tetragonal CoNi2Pd [I-4m2] by DFT-PBEsol -> DOS near EF (about ±0.2 eV) 1.233 states/eV per atom, avg. Fermi velocity vF 2.688 10⁵ m/s, spin polarisation in the vicinity of the Fermi level -74.22 %, largest single-site spin moment (m_max) 1.801 Bohr magnetons
NaBa3N [P63/mmc] by DFT-r2SCAN -> DOS near EF (about ±0.2 eV) 0.672 states/eV per atom
tetragonal Al2TaRu3 [P4/mmm] by DFT-PBE -> DOS near EF (about ±0.2 eV) 0.359 states/eV per atom, ħω_p (directional average) 4.735 eV, ħω_p,ab 4.865 eV, ωp ∥ c 4.462 eV, direction-averaged ρλ 14.29 10⁻¹⁶ Ω m², ab-plane ρ × λ 14.55 10⁻¹⁶ Ω m²
ZrTiGe2 [Pmmn] by DFT-PBEsol -> DOS near EF (about ±0.2 eV) 0.403 states/eV per atom
tetragonal CrAlHfN3 [I4mm] by DFT-PBEsol -> DOS near EF (about ±0.2 eV) 0.173 states/eV per atom, spin polarisation in the vicinity of the Fermi level -40.11 %, largest single-site spin moment (m_max) 2.327 Bohr magnetons
orthorhombic Ru2NiAl3 [Cmmm], -1.5% equibiaxial strain in (001) by DFT-PBE (remark: doubtful: the average over energy may be far from the value at the Fermi level itself, and can even change the other way) -> DOS near EF (about ±0.2 eV) 0.240 states/eV per atom
hexagonal ordered Nb0.5Ta0.5N [P-6m2] by LAK (remark: doubtful) -> DOS near EF (about ±0.2 eV) 0.033 states/eV per atom
cubic ordered Sn0.5Ge0.5 [F-43m] by LDA+SOC (remark: doubtful) -> DOS near EF (about ±0.2 eV) 0.079 states/eV per atom
HfTiC2 [P4/mmm] by DFT (LDA) -> DOS near EF (about ±0.2 eV) 0.154 states/eV per atom, avg. Fermi velocity vF 5.205 10⁵ m/s
Sc3AlB [Pm-3m], at 6 GPa by DFT-r2SCAN -> DOS near EF (about ±0.2 eV) 1.043 states/eV per atom
A7 Sb by PBE+D3(BJ) (remark: doubtful) -> DOS near EF (about ±0.2 eV) 0.074 states/eV per atom
ε-TiO by DFT-r2SCAN (remark: doubtful) -> DOS near EF (about ±0.2 eV) 0.098 states/eV per atom